First-principles data

We ran r2SCAN on Zn2GeSiP4(101) [I-4] and found that its surface energy σ is 1.00 J m-2.
We ran r2SCAN on sulfur at an interstitial site in Mg6BaGe2 [P4/mmm] and found that its E_b of one added S atom is 1.80 eV, its ΔV on adding one S atom is 23.5 Å³ and its S-induced change in net cell magnetic moment (one atom added) is 0.00 μB.
When CuNi6Zr2(20-1) [C2/m] is calculated with BEEF-vdW, on RPBE's structures, the ΔE_OH* (BEEF-vdW) is -2.10 eV.
We ran HSE06 on BaZnOTe [Cmcm] and found that its computed E_gap is 2.39 eV.